At the r²SCAN level, tetragonal ordered Hf0.375Zr0.5Ti0.125O2 (space group I-4m2, No. 119) shows a formation energy per atom of -3.7 eV/atom.
At the r²SCAN level, zinc blende Ge0.5Si0.5 shows a formation energy per atom of 0.0 eV/atom.
At the r²SCAN level, tetragonal Mg3TaO2N2 (space group P4/mmm, No. 123) shows a formation energy per atom of -2.0 eV/atom.
According to r²SCAN, rhombohedral SnO (tin monoxide) (space group R-3, No. 148) has a formation energy per atom of -1.3 eV/atom. As measured, SnO (P4/nmm) has a formation enthalpy of -280.7 kJ/mol, or -1.455 eV/atom (298 K).
At the r²SCAN level, hexagonal NbBe2C2 (space group P63/mmc, No. 194) shows a formation energy per atom of -0.4 eV/atom.
According to HSE06, rhombohedral LaSc(BO3)2 (space group R-3, No. 148) has a formation energy per atom of -3.2 eV/atom.
According to r²SCAN, rhombohedral Co3RhSn3Ge3Te6 (space group R-3, No. 148) has a formation energy per atom of -0.2 eV/atom.
At the r²SCAN level, Nb6C5N (space group C2/m) shows a formation energy per atom of -0.7 eV/atom.